Q: What does r²SCAN+rVV10 give for the etch step (*CH2)(*O)2SiF + HCl(g) → (*CH2)(*O)SiClF + *OH (HCl breaking the Si-O back bond; CH2 in place of one of the site's O neighbours) on hydroxylated (101) face of α-cristobalite (SiO2) bearing 4.9 Q³ silanols per nm² (computational cell spanning 1.63 nm² in the surface plane) (remark: charges from the smooth valence density)?
A: The Σq_Bader (gas-derived atoms, TS) is -0.05 e and the q_Bader summed over the atoms from the gas (adsorbed product state) is -0.10 e.